Simulation summary

reaction between HF and Ga(OH)₂(NHGaCl₂(H₂O))(H₂O) in water yielding Ga(OH)₂(NH₂)(H₂O) and GaFCl₂(H₂O), pure water as a continuum only, non-dissociated solutes at 1 mol/L / r2SCAN-D4/SMD//B3LYP-D4 (remark: checked against only a few measurements; the continuum hydrates HF too weakly) / ΔG of reaction (25 °C): -35.8 kJ mol⁻¹
aqueous-phase reaction between H₂O₂ and Si(OH)₃(OBF₂) forming BF₂(OOH) and Si(OH)₄, pure water as a continuum only, non-dissociated solutes at 1 mol/L / PBE0-D3(BJ)/SMD//B3LYP-D4 (remark: checked against only a few measurements) / ΔG of reaction (25 °C): 12.7 kJ mol⁻¹
aqueous-phase reaction between NH₂OH and SiH₂(OH)(SbH₂) forming SiH₂(OH)(ONH₂) and SbH₃, pure water as a continuum only, non-dissociated solutes at 1 mol/L / ωB97M-V/C-PCM//B3LYP-D4 (remark: checked against only a few measurements) / ΔG of reaction (25 °C): -76.1 kJ mol⁻¹